First-principles data

Task: estimate the HSE06 result for CaZn2P2 (space group P-3m1).
Answer: theoretical electronic band gap 1.52 eV